compound	symmetry	case	functional	closest O-Al contact [angstrom]	displacement of O from the ideal lattice site [angstrom]
NiAl	Pm-3m	F-O pair (F off-centre on a vacant Ni site and O off-centre on a vacant Ni site), CsCl type structure, 108-site supercell, 2.39 Å apart, on lattice sites 4.05 Å apart, sharing 2 host neighbours, F beside 2 Al, O beside 4 Al and 1 Ni	r²SCAN	1.92	1.22